Computed values

According to GGA-PBEsol, rhombohedral LiAgTaNbO₆ (space group R3, No. 146) (+2% uniaxial strain along [1-100]) (remark: doubtful) has a hole mass (harmonic mean over directions) of 1.763 m_e.
At the PBE+D3(BJ) level, chalcopyrite AgAlTe₂ (+0.75% biaxial strain in the (001) plane) shows a mean electron mass of 0.12 electron masses.
At the r²SCAN level, trigonal ordered MoS₁.₅Se₀.₅ (space group P-3m1, No. 164) (remark: doubtful: it includes the strain energy of another functional's geometry) shows an energy of formation of -0.9 eV per atom.
At the PET-OMat-S (machine-learned potential) level, Zr5CN4 (space group R-3m) (+1.6% biaxial strain in the (10-10) plane) shows an energy relative to the unstrained cell of 8.434 meV/atom and a mean in-plane stress, positive in tension of 6.759 GPa.
At the DFT-LDA level, hexagonal PdZn₃ (space group P-6m2, No. 187) (on the lattice of PdAg3) shows a calculated band gap of 0.0 eV.
According to r²SCAN, scheelite-type CeAsO₄ (on the lattice of SmAsO4) has a largest spin moment on one atom of 0.951 μB.
At the r2SCAN+D3(BJ) level, WMo3S8 (space group Pmm2) (+2% biaxial strain in the (010) plane) shows a lattice constant a of 3.233 Å, a lattice constant b of 12.25 Å, a lattice constant c of 5.598 Å, a density of 5.455 g/cm³, a mean distance to the nearest neighbour of 2.414 Å and a shortest distance from W to its first shell of neighbours of 2.409 Å.
According to PET-MAD-S 1.6 (machine-learned potential), trigonal Ti₃Mo₃Al₂C₄ (space group P-3m1, No. 164) has a lowest optical phonon at the zone centre (negative if imaginary) of 65.66 cm⁻¹.
According to GGA-PBE, Nb4AlCN4 (space group R3m) (at 7.5 GPa) has a volume of 10 Å³ per atom.
According to GGA-PBE, rhombohedral Ag₃BO₃ (space group R-3c, No. 167) (+1.5% biaxial strain in the (0001) plane, other dimensions held) has a mean electron mass of 0.55 electron masses.
At the PBE+D3(BJ) level, monoclinic ordered In₂S₁.₅Te₁.₅ (space group P2/m, No. 10) shows a lowest optical phonon at the zone centre (negative if imaginary) of -82.66 cm⁻¹.
At the GGA-PBE level, monoclinic Al₁₂Sb₃PAs₈ (space group Cm, No. 8) (+0.5% biaxial strain in the (001) plane) shows an energy relative to the unstrained cell of 0.426 meV/atom and a mean in-plane stress, positive in tension of 0.575 GPa.